Simulation summary

| Formula | System | Method | Remark | Result |
|---|---|---|---|---|
| bare Si(100) slab with p(2×2) dimer buckling | surface Si atom (bonded to 3 Si, and to Cl of the adsorbate; 0.4 Å below the adsorbate-free surface's top heavy atom; one of 3 alike) beside reacted GaCl3 (split into Ga (on Si) and 3 × Cl (on Si)), adsorption density 0.85 nm⁻² | PBEsol ΔSCF on r2SCAN+rVV10 geometries | its lab check passed, but had no case like this; other products may be lower | Si 2p3/2 XPS peak position on a binding-energy scale zeroed at the adsorbate-free surface's vacuum level and calibrated with one measured line 105.14 eV; Si 2p3/2 core-level shift with respect to the substrate line 0.80 eV |
| a-SiO2 with OH coverage of 4.1 nm⁻² | surface Si atom (bonded to 3 O, and to O of the adsorbate; 3.5 Å below the adsorbate-free surface's top heavy atom) beside reacted HCHO (inserted into a surface Si-O bond), adsorption density 0.69 nm⁻² | PBEsol ΔSCF on r2SCAN+rVV10 geometries | its lab check passed, but had no case like this; one small patch, and a learned potential made the glass; the surface is metastable, as it has a lower form; other products may be lower | Si 2p3/2 XPS peak position on a binding-energy scale zeroed at the adsorbate-free surface's vacuum level and calibrated with one measured line 108.57 eV; Si 2p3/2 core-level shift with respect to the substrate line -0.01 eV |
| clean (111) surface of copper | Si atom (bonded to 3 H and N, and to 2 Cu of the surface) of intact adsorbed SiH3(NiPr2), adsorption density 1.14 nm⁻² | PBEsol ΔSCF on r2SCAN+rVV10 geometries | its lab check passed, but had no case like this; at best metastable, as a reacted form is lower | E_B(Si 2p3/2) (E_F = 0, calibrated to one experimental line) 100.44 eV |
| bare RuAl(110) | Si atom (bonded to O and 3 C) of intact adsorbed SiMe3(OMe), coverage 1.00 per nm² | RPBE ΔSCF on r2SCAN+rVV10 geometries | its lab check passed, but had no case like this; at best metastable, as a reacted form is lower; the hole is probably overscreened in this small cell | E_B(Si 2p3/2) (E_F = 0, calibrated to one experimental line) 101.45 eV |
| bare AlN(10-10) surface | Si atom (bonded to 2 H and 2 Cl) of intact adsorbed SiH2Cl2, adsorption density 1.08 nm⁻² | PBEsol ΔSCF on r2SCAN+rVV10 geometries | its lab check passed, but had no case like this; at best metastable, as a reacted form is lower; less sure, as electrons probably drifted into a level that the hole pulls down | Si 2p3/2 XPS peak position on a binding-energy scale zeroed at the adsorbate-free surface's vacuum level and calibrated with one measured line 108.19 eV |
| Si0.5Ge0.5(100)-2×1 with 1 ML of H (one on every dimer atom) | surface Si atom (bonded to Si and Ge, and to 2 O of the adsorbate; level with the adsorbate-free surface's top heavy atom) beside intact adsorbed O3, adsorption density 0.82 nm⁻² | PBEsol ΔSCF on r2SCAN+rVV10 geometries | one random arrangement of the alloy; at best metastable, as a reacted form is lower; a bond of the surface opens | Si 2p3/2 XPS peak position on a binding-energy scale zeroed at the adsorbate-free surface's vacuum level and calibrated with one measured line 105.61 eV; Si 2p3/2 core-level shift with respect to the substrate line 1.53 eV |
| pristine surface of amorphous InGaZnO4 | Si atom (bonded to 3 Cl, and to O of the surface) of intact adsorbed SiHCl3, adsorption density 0.86 nm⁻² | r2SCAN ΔSCF on r2SCAN+rVV10 geometries | its lab check passed, but had no case like this; one small patch, and a learned potential made the glass; partly dissociated, with a bond stretched by over 18%; at best metastable, as a reacted form is lower | Si 2p3/2 XPS peak position on a binding-energy scale zeroed at the adsorbate-free surface's vacuum level and calibrated with one measured line 109.26 eV |
| a-Al2O3 with OH coverage of 7.2 nm⁻² | Si atom (in C2H6ClSi; bonded to 2 C and Cl, and to O of the surface) of reacted SiMe2Cl2 (split into C2H6ClSi (on O) and Cl (with no bond to the surface)), adsorption density 0.90 nm⁻² | r2SCAN ΔSCF on r2SCAN+rVV10 geometries | its lab check passed, but had no case like this; one small patch, and a learned potential made the glass; the surface is metastable, as it has a lower form; other products may be lower | Si 2p3/2 XPS peak position on a binding-energy scale zeroed at the adsorbate-free surface's vacuum level and calibrated with one measured line 107.21 eV |
| Ir(111), with a quarter layer of O in fcc hollows (2×2) | Si atom (bonded to 3 Cl and Si; one of 2 alike) of intact adsorbed Si2Cl6, coverage 0.98 per nm² | RPBE ΔSCF on r2SCAN+rVV10 geometries | its lab check passed, but had no case like this; at best metastable, as a reacted form is lower | E_B(Si 2p3/2) (E_F = 0, calibrated to one experimental line) 102.43 eV |
| beta-Si3N4 (0001) (clean surface) | Si atom (bonded to 3 C and Cl) of intact adsorbed SiMe3Cl, adsorption density 0.67 nm⁻² | PBEsol ΔSCF on r2SCAN+rVV10 geometries | its lab check passed, but had no case like this; the surface is metastable, as it has a lower form; at best metastable, as a reacted form is lower | Si 2p3/2 XPS peak position on a binding-energy scale zeroed at the adsorbate-free surface's vacuum level and calibrated with one measured line 107.44 eV; Si 2p3/2 core-level shift with respect to the substrate line 0.71 eV |
| pristine NiSi(010) in the Pnma setting with b as the smallest lattice parameter | surface Si atom (bonded to 4 Ni, and to O and Ru of the adsorbate; 0.2 Å above the adsorbate-free surface's top heavy atom) beside reacted RuO4 (split into O3Ru (on Ni and Si) and O (on Si)), adsorption density 0.89 nm⁻² | RPBE ΔSCF on r2SCAN+rVV10 geometries | its lab check passed, but had no case like this; the thin slab distorts; the surface is metastable, as it has a lower form; other products may be lower | E_B(Si 2p3/2) (E_F = 0, calibrated to one experimental line) 99.71 eV; Si 2p3/2 core-level shift with respect to the substrate line 0.03 eV |
| CoSi2(111) without adsorbates, its outer trilayer consisting of one Co plane between two Si planes | surface Si atom (bonded to 3 Co and 3 Si, and to Co of the adsorbate; 0.1 Å above the adsorbate-free surface's top heavy atom) beside intact adsorbed CoCp(CO)2, adsorption density 0.91 nm⁻² | PBEsol ΔSCF on r2SCAN+rVV10 geometries | its lab check passed, but had no case like this; partly dissociated, with a bond stretched by over 18% | E_B(Si 2p3/2) (E_F = 0, calibrated to one experimental line) 99.30 eV; Si 2p3/2 core-level shift with respect to the substrate line -0.28 eV |